Calculated properties

ordered Ba0.5Sr2.5NiO4 (space group #5) / LDA+U (remark: doubtful: it includes the strain energy of another functional's geometry) / energy of mixing from Ba3NiO4 and Sr3NiO4 in the R-3c structure 11.85 meV/atom